{"formula": "α-cristobalite SiO₂(101) surface with 4.9 single silanol groups per nm²", "case": "band of the umbrella of CH3 bonded to Si (3 modes per cell) at the reacting site before the step O-SiMe3* + ZrCl4 → O-ZrCl3* + SiMe3Cl (earlier: SiMe3(NMe2) binds at O-H and loses NMe2 as HNMe2), 1.6 nm² cell", "xc": "r²SCAN+rVV10", "remark": "such values missed their lab check in r2SCAN+rVV10", "intensity-weighted band center in the harmonic approximation [cm^-1]": 1272, "harmonic freq. (deuterated, H → D) [cm^-1]": 1013}